First-principles data

ordered Sn0.25Ge0.75 (R3m) was studied in r2SCAN, where its DOS within ~0.2 eV of EF equals 0.036 states/eV per atom.